r2SCAN meta-GGA run on monoclinic RbZnInAs2 (rubidium zinc indium arsenide) (C2/m), Ga_Zn defect, site fraction 1/6 (remark: doubtful) finished: substitution energy = 0.44 eV
DFT (PBEsol) run on tetragonal TiS2 (titanium sulfide) (I41/amd), I_S defect, site fraction 1/16 finished: substitution energy = 0.12 eV
MACE-MPA-0 (machine-learned potential) run on tetragonal Be12Pd intermetallic (I4/mmm), Ag_Pd defect, site fraction 1/4 finished: substitution energy = 2.08 eV
AM05 run on tetragonal Ba2CdH6 (barium cadmium hydride) (I4/mmm), In_Cd defect, site fraction 1/5 (remark: doubtful: it includes the strain energy of another functional's geometry) finished: substitution energy = 0.93 eV
DFT (PBEsol) run on hexagonal CaSO4 (P6422), Se_S defect, site fraction 1/6 finished: substitution energy = 3.58 eV
DFT (PBEsol) run on WSTe, Sb_Te defect in a sheet, site fraction 1/12 finished: substitution energy = 1.32 eV
WC run on hexagonal V2WB6 (vanadium tungsten boride) (P6/mmm), Mo_V defect, site fraction 1/6 (remark: doubtful: it includes the strain energy of another functional's geometry) finished: substitution energy = 1.42 eV
PET-OMat-S (machine-learned potential) run on monoclinic ZnCd5S2Se4 (Cm), As_Se defect (site 3 of 4), site fraction 1/12 finished: substitution energy = 1.66 eV